low-density non-crystalline InGaZnO4 (mass density 5.24 g/cm³), Zn atom (neighbours O at 1.87, 1.90 and 1.92 Å; nearest metal Ga at 3.15 Å; 2.96 Å from the defect) at an O vacancy (charge +2; the missing O was bonded to 1 In and 2 Zn; nearest metals Zn at 2.2 Å, In at 2.4 Å, Zn at 3.0 Å, Ga at 3.1 Å and Ga at 3.2 Å) by LAK on r2SCAN geometries (remark: such values missed their lab check; a learned potential made the glass) => quadrupole coupling C_Q of ⁶⁷Zn 54.0 MHz, field-gradient asymmetry η 0.14